r2SCAN on r2SCAN+rVV10 geometries gives an O atom (bonded to C; 4.7 Å above the adsorbate-free surface's top heavy atom) of intact adsorbed Mo(CO)6 on hydroxylated wurtzite ZnO(0001), with 5.6 bridging OH per nm² (coverage 0.92 per nm²) (remark: the slab has an unscreened polarization field; a bond of the surface opens) a Bader charge of O (ground state) of -1.16 e, a Bader charge of O (with the core hole, counting its charge) of -0.70 e and an adsorbate's gain of Bader electrons with the core hole (which overstates the charge transfer) of 0.17.

r2SCAN on r2SCAN+rVV10 geometries gives a surface O atom (bonded to Si, and to Si of the adsorbate; 0.4 Å below the adsorbate-free surface's top heavy atom) beside the adsorbed product of the step O-H* + SiHMe(OEt)2 → O-SiHMe(OEt)* + EtOH on amorphous SiO<sub>2</sub> with 4.1 OH groups/nm² (adsorbed at a surface density of 0.69 × 10¹⁴ per cm²) (remark: one small patch, and a learned potential made the glass; the surface is metastable, as it has a lower form; the product may have lower forms) a Bader charge of O (ground state) of -1.63 e and a Bader charge of O (with the core hole, counting its charge) of -0.90 e.

r2SCAN on r2SCAN+rVV10 geometries predicts that an O atom (in C12H9Co2O6; bonded to C; O-C 1.14 Å; one of 2 alike) of reacted dicobalt hexacarbonyl tert-butylacetylene (split into C12H9Co2O6 (on O and Ru) and H (on Ru)) on Ru(0001)-(2×2) with 0.25 ML of O in hcp sites (adsorbed at a surface density of 0.57 × 10¹⁴ per cm²) (remark: other products may be lower) has a Bader charge of O (ground state) of -1.14 e, a Bader charge of O (with the core hole, counting its charge) of -0.71 e and an adsorbate's gain of Bader electrons with the core hole (which overstates the charge transfer) of 0.86.

r2SCAN on r2SCAN+rVV10 geometries gives an O atom (bonded to C; O-C 1.13 Å) of intact adsorbed Mo(CO)6 on β-Ga<sub>2</sub>O<sub>3</sub> (010) surface without adsorbates (adsorbed at a surface density of 0.73 × 10¹⁴ per cm²) (remark: the surface is metastable, as it has a lower form) a Bader charge of O (ground state) of -1.10 e.

r²SCAN gives a substitutional Al impurity at the Ge site adjacent to an O vacancy in alpha-quartz germanium oxide (P3<sub>1</sub>21, No. 152) (in the q = +1 charge state) a Bader charge of O (one atom 2.2 Å from the defect's centre) of -1.18 e, a Bader charge of O (one atom 2.6 Å from the defect's centre) of -1.40 e, a Bader charge of Ge (one atom 2.7 Å from the defect's centre) of 2.45 e, a Bader charge of O (one atom 2.8 Å from the defect's centre) of -1.41 e, a Bader charge of O (one atom 3.1 Å from the defect's centre) of -1.21 e and a Bader charge of O (one atom 3.2 Å from the defect's centre, the lower in value of 2 sorts there) of -1.43 e.

r2SCAN on r2SCAN+rVV10 geometries predicts that a surface O atom (bonded to Al, and to Ti of the adsorbate; 0.1 Å below the adsorbate-free surface's top heavy atom) beside the adsorbed product of the step O-H* + TiCl4 → O-TiCl3* + HCl on amorphous Al2O3 with 7.2 OH per nm² (coverage 0.90 per nm²) (remark: one small patch, and a learned potential made the glass; the surface is metastable, as it has a lower form; the product may have lower forms) has a Bader charge of O (ground state) of -1.20 e and a Bader charge of O (with the core hole, counting its charge) of -0.74 e.

r2SCAN on r2SCAN+rVV10 geometries gives an O atom (in a molecule with no bond to the surface; bonded to C; one of 6 alike) of intact adsorbed Mo(CO)6 on amorphous HfO<sub>2</sub> with 6.7 OH groups/nm² (adsorbed at a surface density of 0.84 × 10¹⁴ per cm²) (remark: one small patch, and a learned potential made the glass) a Bader charge of O (ground state) of -1.17 e, a Bader charge of O (with the core hole, counting its charge) of -0.71 e, an adsorbate's gain of Bader electrons with the core hole (which overstates the charge transfer) of 0.05 and a range of the initial-state O 1s shifts over the like atoms (highest less lowest) of 0.20 eV.

r²SCAN gives a substitutional Al impurity at the Zr site adjacent to a substitutional Hf impurity at the Zr site in monoclinic zirconium oxide (P2<sub>1</sub>/c, No. 14) (in the q = -1 charge state) a Bader charge of O (one atom 1.2 Å from the defect's centre) of -1.38 e, a Bader charge of O (one atom 1.3 Å from the defect's centre) of -1.39 e, a Bader charge of O (one atom 2.4 Å from the defect's centre) of -1.30 e, a Bader charge of O (one atom 2.5 Å from the defect's centre) of -1.41 e, a Bader charge of O (one atom 2.6 Å from the defect's centre) of -1.36 e and a Bader charge of O (one atom 2.7 Å from the defect's centre) of -1.39 e.

r2SCAN on r2SCAN+rVV10 geometries gives an O atom (in C2F3O2; bonded to C; accepting an H bond from O) of reacted CF3COOH (split into C2F3O2 (on Cu) and H (on O)) on bare Cu<sub>2</sub>O(111) surface (adsorbed at a surface density of 0.81 × 10¹⁴ per cm²) (remark: another termination may be more stable; the surface is metastable, as it has a lower form; includes a rearrangement of the slab; other products may be lower) a Bader charge of O (ground state) of -1.20 e.

r²SCAN predicts that a substitutional Y impurity at the Sn site adjacent to a Sn vacancy in α-stannous oxide (in the q = -1 charge state) has a Bader charge of O (mean over 2 atoms 3.4 Å from the defect's centre) of -1.33 e, a Bader charge of O (one atom 3.6 Å from the defect's centre) of -1.29 e, a Bader charge of O (one atom 3.7 Å from the defect's centre) of -1.35 e, a Bader charge of Sn (one atom 3.8 Å from the defect's centre) of 1.30 e, a Bader charge of Sn (one atom 3.9 Å from the defect's centre) of 1.24 e and a Bader charge of O (one atom 4.2 Å from the defect's centre, the lower in value of 2 sorts there) of -1.35 e.

r²SCAN gives an O atom (bonded to 2 W at 2.05 to 2.18 Å and 2 Hf at 2.14 to 2.21 Å; 3.9 Å from the defect's centre; 1.6 Å into the orthorhombic Hf0.5Zr0.5O2 from the electrode's outer plane that the polarization points towards) at F on O's site (2.1 Å into the orthorhombic Hf0.5Zr0.5O2 from the electrode's outer plane that the polarization points towards) in a stack of orthorhombic Hf0.5Zr0.5O2 between W(001) electrodes (remark: one small model of the interface) a Bader charge of O (ground state) of -1.32 e and a gain of electrons on the atom with a core hole (in the bands within about 1 eV of the Fermi level) of -0.02.

r²SCAN gives O trapped at a vacancy of Zr in ZrB2 (P6/mmm) (O next to 2 B) a Bader charge of O of -1.64 e and a Bader volume of O of 10.8 Å³.